DFT results

Task: estimate the DFT-PBE result for the (001) surface of SnGeO4 in P21/c (7.5 Å film).
Answer: E_surf 1.23 J/m2

Q: What does DFT-PBEsol give for a TiTe₂(001) slab in No. 227 (10.8 Å film)?
A: The E_surf is 0.45 J/m2.

Task: estimate the DFT-PBEsol result for a TiRuO₄(100) slab in No. 113 (4.6 Å film).
Answer: E_surf 1.38 J/m2

Q: What does r2SCAN+rVV10 give for a Nb₄CN(010) slab in No. 11 (7.8 Å film) (remark: doubtful: it includes the strain energy of another functional's geometry)?
A: The E_surf is 3.26 J/m2.

Task: estimate the AM05 result for a bcc Fe(111) slab (5.6 Å film) (remark: doubtful: it includes the strain energy of another functional's geometry).
Answer: E_surf 3.54 J/m2
Experimentally, Fe (Im-3m) has a mean surface energy of 2.1 J/m² (generally measured just below the melting point).

Q: What does r2SCAN+rVV10 give for a SrNi₂Ge₂(101) slab in No. 139 (7.7 Å film) (remark: doubtful: it includes the strain energy of another functional's geometry)?
A: The E_surf is 1.24 J/m2.

Task: estimate the EAM (force field) result for a W₃Re(0001) slab in No. 166 (5.4 Å film).
Answer: E_surf 3.05 J/m2

Task: estimate the DFT (LDA) result for a TaW(010) slab in No. 65 (11.5 Å film) (remark: doubtful: it includes the strain energy of another functional's geometry).
Answer: E_surf 3.11 J/m2

Task: estimate the DFT (LDA) result for a rutile HfO₂(001) slab in No. 136 (9.6 Å film) (remark: doubtful: it includes the strain energy of another functional's geometry).
Answer: E_surf 2.21 J/m2

Q: What does DFT-PBE give for the (001) surface of TiGeSi in C2/c (10.9 Å film)?
A: The E_surf is 1.66 J/m2.

Q: What does DFT-PBE give for an Al₂O₃(112̄0) slab in No. 148 (7.2 Å film) (remark: doubtful: it includes the strain energy of another functional's geometry)?
A: The E_surf is 1.64 J/m2.
In the lab, Al2O3 (phase not stated) shows a mean surface energy of 0.905 J/m² (polycrystal).

Q: What does DFT-PBE give for an In₂PAs(100) slab in No. 31 (8.6 Å film)?
A: The E_surf is 0.50 J/m2.

Task: estimate the DFT-PBE result for an In₂GaAl₂P₅(010) slab in No. 8 (6.0 Å film).
Answer: E_surf 0.76 J/m2

Q: What does DFT (LDA) give for a zinc-blende CdTe(110) slab in No. 216 (7.0 Å film) (remark: doubtful: it includes the strain energy of another functional's geometry)?
A: The E_surf is 0.35 J/m2.

Q: What does DFT-PBEsol give for a TlAuP₂(112̄0) slab in No. 160 (4.0 Å film)?
A: The E_surf is 0.42 J/m2.

Task: estimate the DFT-PBEsol result for a NaNbO₃(112̄0) slab in No. 161 (5.5 Å film).
Answer: E_surf 0.77 J/m2